Simulation summary

At the DFT (r2SCAN) level, HfV3C in Pnma shows a bulk modulus of 202 GPa.
According to r2SCAN+rVV10, Na17Li3H2(CH3)2(CN2)8 in P1, #1 has a bulk modulus of 40 GPa.